Calculated properties

## gas-phase reaction CH3CH2I → C2H5 + I
r2SCAN+rVV10//PBE0-D3(BJ) results
molar enthalpy of reaction at 298 K: 214.0 kJ mol⁻¹

## gas-phase reaction SiMe3(OEt) + HF → SiMe2F(OEt) + CH4
CCSD(T)//PBE0-D3(BJ) results
reaction enthalpy change, ΔH_rxn (298 K): -160.8 kJ mol⁻¹

## gas-phase reaction Cu(acac)2 → Cu(acac)(CH3) + CH3C(O)CHCO, acac: acetylacetonate
PBE0-D3(BJ) results
remark: not checked against measurements
molar enthalpy of reaction at 298 K: 264.3 kJ mol⁻¹
reaction entropy change, ΔSr, at 298 K and 1 bar: 224 J/(mol K)

## the gas-phase reaction WCl6 + H2 → WHCl5 + HCl
ωB97M(2)//PBE0-D3(BJ) results
remark: not checked against measurements
reaction enthalpy change, ΔH_rxn (298 K): 68.2 kJ mol⁻¹

## gas-phase reaction Zn(NMe2)2 + HF → ZnF(NMe2) + HNMe2
PBE0-D3(BJ) results
remark: not checked against measurements
reaction enthalpy change, ΔH_rxn (298 K): -55.8 kJ mol⁻¹
ΔS(298 K, 1 bar) for the reaction: 35 J/(mol K)

## the gas-phase protolysis Ir(EtCp)(chd) + HCl → Ir(chd)Cl + EtCpH, EtCpH: 1-ethylcyclopentadiene, chd: 1,3-cyclohexadiene
ωB97M-V//ωB97X-D3(BJ) results
remark: this method missed its lab check on transition metals' reaction enthalpies
enthalpy change from reactants to products at 298 K: 112.6 kJ mol⁻¹
free enthalpy of reaction ΔrG at 100 °C and 1 bar: 91.3 kJ mol⁻¹
free enthalpy of reaction ΔrG at 200 °C and 1 bar: 85.9 kJ mol⁻¹
free enthalpy of reaction ΔrG at 300 °C and 1 bar: 80.6 kJ mol⁻¹
free enthalpy of reaction ΔrG at 400 °C and 1 bar: 75.5 kJ mol⁻¹

## the gas-phase reaction Si(OCH3)3(CH2CH2CH3) + Si(NH2)4 → Si(NH2)(OCH3)2(CH2CH2CH3) + Si(NH2)3(OCH3), second reactant: a molecular model of an amino group; surface modeled: silicon nitride
PBE0-D3(BJ)//ωB97X-D3(BJ) results
remark: not checked against measurements
enthalpy change from reactants to products at 298 K: 0.3 kJ mol⁻¹

## the gas-phase reaction Ir(CH2CHCHCH2)Cp → Ir(CH2CHCHCH)Cp + H
ωB97M(2)//PBE0-D3(BJ) results
remark: not checked against measurements
molar enthalpy of reaction at 298 K: 415.1 kJ mol⁻¹

## gas-phase reaction cyclo[C(CH3)(SiH3)CHCHCHCH] → cyclo[C(SiH3)CHCHCHCH] + CH3
r2SCAN+rVV10//PBE0-D3(BJ) results
remark: not checked against measurements
molar enthalpy of reaction at 298 K: 272.3 kJ mol⁻¹

## the gas-phase reaction WF5 → WF4 + F
optB88-vdW//PBE0-D3(BJ) results
molar enthalpy of reaction at 298 K: 469.3 kJ mol⁻¹

## the gas-phase reaction Hf(CH3)2Cp2 + cyclo[OSiH2OSiH2] → Hf(OSiH2OSiH2CH3)(CH3)Cp2, second reactant: a molecular model of a siloxane ring of two Si; surface modeled: silica
PW6B95-D3(BJ)//ωB97X-D3(BJ) results
remark: not checked against measurements
enthalpy change from reactants to products at 298 K: -217.0 kJ mol⁻¹

## gas-phase reaction CH3CH2CH2CH2CH3 → CH3CH2CH2CHCH2 + H2
r2SCAN-D4//PBE0-D3(BJ) results
remark: not checked against measurements
molar enthalpy of reaction at 298 K: 132.4 kJ mol⁻¹

## reaction AlH(CH3)2(g) + Si2Cl6(g) → AlH(SiCl3)(CH3)(g) + SiCl3CH3(g)
PBE0-D3(BJ)//ωB97X-D3(BJ) results
remark: not checked against measurements
enthalpy change from reactants to products at 298 K: -31.3 kJ mol⁻¹

## gas-phase reaction InCl2(NiPr2) → InCl2(NHiPr) + propene
CCSD(T)//PBE0-D3(BJ) results
remark: not checked against measurements
reaction enthalpy change, ΔH_rxn (298 K): 70.6 kJ mol⁻¹

## the gas-phase reaction SiH3N(C(CH3)(NCH3))(CH3) → CH3NC(CH3)NCH2 + SiH4
optB88-vdW//PBE0-D3(BJ) results
remark: not checked against measurements
molar enthalpy of reaction at 298 K: 159.7 kJ mol⁻¹

## gas-phase reaction WCl4 + NH3 → WCl3(NH2) + HCl
CCSD(T)//PBE0-D3(BJ) results
remark: not checked against measurements
reaction enthalpy change, ΔH_rxn (298 K): 38.0 kJ mol⁻¹

## the gas-phase ligand exchange MoCl4 + AlH3 → MoHCl3 + AlH2Cl
ωB97M-V//ωB97X-D3(BJ) results
remark: not checked against measurements
enthalpy change from reactants to products at 298 K: -65.0 kJ mol⁻¹
free enthalpy of reaction ΔrG at 100 °C and 1 bar: -75.2 kJ mol⁻¹
free enthalpy of reaction ΔrG at 200 °C and 1 bar: -78.4 kJ mol⁻¹
free enthalpy of reaction ΔrG at 300 °C and 1 bar: -81.7 kJ mol⁻¹
free enthalpy of reaction ΔrG at 400 °C and 1 bar: -85.0 kJ mol⁻¹

## gas-phase reaction Rh(MeCp)(chd) → Rh(cyclo[CH2CHCHCHCHCH]) + cyclo[C(CH3)CHCH2CHCH], chd: 1,3-cyclohexadiene
ωB97M(2)//PBE0-D3(BJ) results
remark: not checked against measurements; a ground state's spin is unsure
molar enthalpy of reaction at 298 K: 387.7 kJ mol⁻¹

## the gas-phase reaction Al(CH3CH(CH2)CH3)2I → Al(CH3CH(CH2)CH3)I + CH3CH(CH2)CH3
PBE0-D3(BJ) results
remark: not checked against measurements
molar enthalpy of reaction at 298 K: 307.9 kJ mol⁻¹
reaction entropy change, ΔSr, at 298 K and 1 bar: 205 J/(mol K)

## gas-phase reaction AlH2(hfac) → AlH(hfac) + H, hfac: hexafluoroacetylacetonate
RPBE//PBE0-D3(BJ) results
remark: not checked against measurements
molar enthalpy of reaction at 298 K: 261.3 kJ mol⁻¹

## the gas-phase reaction Zn(hfac)2 + H2O → Zn(OH)(hfac) + Hhfac, hfac: hexafluoroacetylacetonato
ωB97M-V//PBE0-D3(BJ) results
remark: not checked against measurements
reaction enthalpy change, ΔH_rxn (298 K): 109.1 kJ mol⁻¹
Gibbs free energy change of the reaction at 298 K and 1 bar: 90 kJ mol⁻¹
Gibbs free energy change of the reaction at 500 K and 1 bar: 76 kJ mol⁻¹
Gibbs free energy change of the reaction at 700 K and 1 bar: 62 kJ mol⁻¹

## the gas-phase silylation BCl3 + Si2H6 → BCl2SiH3 + SiH3Cl
CCSD(T)//ωB97X-D3(BJ) results
remark: not checked against measurements
enthalpy change from reactants to products at 298 K: 1.5 kJ mol⁻¹

## vapor-phase ligand metathesis of MoOF4 with AlI3 giving MoOF3I and AlFI2
PBE0-D3(BJ)//ωB97X-D3(BJ) results
remark: not checked against measurements
enthalpy change from reactants to products at 298 K: -7.0 kJ mol⁻¹

## gas-phase silylation SiH2Cl2 + SiH2Cl2 → SiHCl2SiHCl2 + H2
r2SCAN-D4//ωB97X-D3(BJ) results
remark: not checked against measurements
enthalpy change from reactants to products at 298 K: 10.8 kJ mol⁻¹